Calculated properties

compound  case  theory  remark  O 1s core-level shift (CLS) from the mean O binding energy in the pristine film [eV]
amorphous InGaZnO$_4$  O atom (neighbours Zn at 1.96 Å (which has 4 O), Zn at 2.03 Å (4 O), In at 2.19 Å (6 O), In at 2.23 Å (6 O); 2.58 Å from the defect) at an O vacancy (charge +2; the missing O was bonded to 1 Ga and 2 Zn; nearest metals Zn at 2.2 Å, Ga at 2.5 Å, Zn at 2.8 Å, Ga at 3.1 Å and Ga at 3.5 Å)  HSE06 ΔSCF on r²SCAN geometries  not checked against measurements; a learned potential made the glass; without the cell's charged background, about 0.2 eV higher per unit of positive charge  -0.15